When MnP4O12 (space group P2_1, no. 4) is calculated with r2SCAN+U, the formation enthalpy is -2.2 eV atom⁻¹.
When Pd2UP2 (space group P-3m1, no. 164) is calculated with r2SCAN meta-GGA, the N(E_F) with SOC is 0.67 per eV per atom.
When Mn3Ag4Te8 (space group R-3m, no. 166) is calculated with r2SCAN+rVV10, the magnetic moment per atom is 0.7 μ_B/atom.
When TcTl2BrCl6 (space group P1, no. 1) is calculated with r2SCAN+rVV10, the m_e* at 9° from the ab-plane normal is 2.3 m₀, the electron m* at 30° relative to [110] is 4.4 m₀ and the conduction-band effective mass at 4° to the b direction is 4.9 m₀.